When Sr₂SnSb₂ (Cmc2₁, #36) is calculated with LDA (remark: doubtful: it includes the strain energy of another functional's geometry), the ΔH_f is -0.8 eV/atom.

When AlB₂P₂As (C2, #5) is calculated with PBEsol, the conduction-band effective mass is 0.30 m0.